Bismuth incorporated on the antimony sublattice (site 1 of 3) in GaIn5P3Sb3 in P3m1, #156 (1/9 substitution) was studied in SevenNet-l3i5+D3(BJ) (machine-learned potential), where its substitution energy equals 0.55 eV.
Sulfur incorporated on the iodine sublattice (site 2 of 2) in ordered NaBr0.2I0.8 in I4/mmm, #139 (1/12 substitution) was studied in r2SCAN+D4 (remark: doubtful: it includes the strain energy of another functional's geometry), where its substitution energy equals 2.53 eV.
Within DFT-PBEsol, germanium incorporated on the tin sublattice in TaSn2 intermetallic in P3_212, #153 (1/18 substitution) is found to have a substitution energy of -0.23 eV.
Within HSE06+D3(BJ), selenium incorporated on the sulfur sublattice in HfS2SnTe2 in P-3m1, #164 (1/8 substitution) (remark: doubtful: it includes the strain energy of another functional's geometry) is found to have a substitution energy of 0.22 eV.
Within MACE-MPA-0 (machine-learned potential), lithium incorporated on the silver sublattice in La5AgSn2 intermetallic in I4/mmm, #139 (1/4 substitution) is found to have a substitution energy of 0.13 eV.
Within DFT-PBEsol, aluminum incorporated on the silicon sublattice (4-fold site) in GeSi3Sr2Zn4 in P-4m2, #115 (1/12 substitution) is found to have a substitution energy of -0.06 eV.
Ge substituting for C in Ta3AlC2 in P63/mmc (1 in 16) was studied in DFT-HSE06, where its substitution energy equals 5.16 eV.
Within PET-OMAD-S (machine-learned potential), hafnium incorporated on the tantalum sublattice (site 2 of 4) in CN2NbTa2 in Cm, #8 (1/12 substitution) is found to have a substitution energy of 0.13 eV.
Within PET-OMat-S (machine-learned potential), cadmium incorporated on the germanium sublattice in dinickel germanide in P6_3/mmc, #194 (1/12 substitution) is found to have a substitution energy of 1.31 eV.
Within DFT-HSE06, carbon incorporated on the nitrogen sublattice (site 6 of 7) in hafnium zirconium titanium nitride HfZr5TiN7 in Cm, #8 (1/21 substitution) is found to have a substitution energy of 1.26 eV.
Within DFT-r2SCAN, vanadium incorporated on the titanium sublattice in Ti2Ru intermetallic in I4/mmm, #139 (1/18 substitution) is found to have a substitution energy of 0.21 eV.
Zirconium incorporated on the titanium sublattice in TiRh5 intermetallic in Cmmm, #65 (1/6 substitution) was studied in SevenNet-0 (machine-learned potential), where its substitution energy equals -0.22 eV.
Indium incorporated on the silicon sublattice (site 1 of 2) in LaO5SiY in Pc, #7 (1/4 substitution) was studied in DFT-r2SCAN, where its substitution energy equals 7.42 eV.
P substituting for Se in Pb2SeTe in Pmm2 (1 in 8) was studied in MACE-MPA-0 (machine-learned potential), where its substitution energy equals 1.83 eV.
Within r2SCAN+D4+SOC, S substituting for Br in ThBrCl in P21/m (1 in 8) is found to have a substitution energy of 0.02 eV.
Cadmium incorporated on the copper sublattice in Pt3AgCu2Al2 intermetallic in Pmmm, #47 (1/8 substitution) was studied in r2SCAN+SOC (remark: doubtful: it includes the strain energy of another functional's geometry), where its substitution energy equals 0.61 eV.